According to harmonic transition-state theory on r2SCAN+rVV10//rev-vdW-DF2, the formation of Mo* and C6H6* from Mo(C6H6)* on Mo(110) precovered with 10.7 × 10¹⁴ O atoms/cm² (1.12 nm² cell) (remark: the same calculation in rev-vdW-DF2 missed its lab check on clean surfaces' barriers; the layer rearranges into a higher form than its reference, and a lower one may exist; the layer has a lower arrangement that the search missed; only an estimate, as no saddle converged) has a log10(k_rev/s⁻¹) at 300 °C, per site at unit coverages of 1.2.
According to harmonic transition-state theory on RPBE//rev-vdW-DF2, the dissociation of adsorbed SiBr3Cl into adsorbed SiBr3 and adsorbed Cl on the Si-terminated (021) surface of C49-TiSi2 (indexed with a < c < b) has a log10(k_rev/s⁻¹) at 300 °C, per site at unit coverages of -1.0 and a log10 of the reactive sticking coefficient at 300 °C of -14.5.
At the harmonic transition-state theory on RPBE//rev-vdW-DF2 level, splitting of chemisorbed SiClF3 into adsorbed SiF3 and a chlorine adatom on Si-terminated MoSi2(112) with the tetragonal structure shows a log10(k_rev/s⁻¹) at 300 °C, per site at unit coverages of -4.8 and a log10 of the reactive sticking coefficient at 300 °C of -11.9.